First-principles data

IrTi2 (I4/mmm) was studied in HSE, where its elastic-constant Debye temperature TD equals 463.0 K.

Cd2In2S8Zn3 (F222) ((001)-plane biaxial strain: -3.6%, cell clamped out of plane) was studied in LDA, where its E_strained − E_unstrained equals 25.09 meV per atom and its average in-plane stress (tensile positive) equals -5.513 GPa.

Within PET-OMat-S (machine-learned potential), As3Be2PSi2 (C2) is found to have a B0 of 80 GPa.

BiBrCa4Te2 (I4/mmm) was studied in LDA, where its cell volume per atom equals 29.8 Å3/atom.

Cd4ZnSe2Te3 (R3m) was studied in PBE0+SOC, where its theoretical bandgap energy equals 1.42 eV.

Within r²SCAN, NaPSSe2 (Immm) is found to have a cell volume per atom of 27.5 Å3/atom.

Ru3Si4W (R3) was studied in r²SCAN+SOC, where its electronic DOS in a window of about ±0.2 eV centered on the Fermi energy equals 0.521 states/eV per atom.

Na2PdSe2 (Cmc21) was studied in GGA-PBEsol (remark: doubtful), where its average ε∞ equals 8.569 and its directionally averaged long-wavelength refractive index equals 2.927.

Bi3Br2ISr6 (C2/m) (+3% equibiaxial strain in (001)) was studied in r²SCAN, where its lowest zone-center optical phonon frequency (negative if imaginary) equals 10.89 cm-1.

Ge3S3SeTe2 (P31m) was studied in r²SCAN+D3(BJ) (remark: without LO-TO splitting), where its highest optical phonon frequency at Γ equals 327 cm-1.

Within r²SCAN, BaGeMn2Pb (Cmcm) (remark: not the ground state) is found to have a formation energy per atom of -0.38 eV/atom.

SbInSe3 (R3c) was studied in r²SCAN, where its hole effective mass (harmonic mean over directions) equals 0.713 m0, its single-crystal elastic constant C11 equals 44.31 GPa, its single-crystal elastic constant C12 equals 30.36 GPa, its single-crystal elastic constant C13 equals 12.52 GPa and its single-crystal elastic constant C33 equals 36.44 GPa.

AgCuHfSe3 (Cmcm) was studied in PET-OMAD-S (machine-learned potential), where its cell volume per atom equals 19.6 Å3/atom.

ordered BBr0.5I2.5 (Pm) was studied in HSE06+D3, where its shortest Br nearest-neighbour distance equals 1.895 Å and its longest Br bond length in the first coordination shell equals 1.895 Å.

monoclinic NiP2 (+1.5% equibiaxial strain in (010)) was studied in M06-SX (remark: doubtful: the k-points may have missed a band edge, or a crossing of bands), where its theoretical bandgap energy equals 1.45 eV. As measured, unstrained NiP2 (C2/c) has an optical gap of 0.73 eV (300 K, direct).

Within HSE, BaSr3AsSbBr2 (Pm) is found to have a theoretical bandgap energy of 1.75 eV.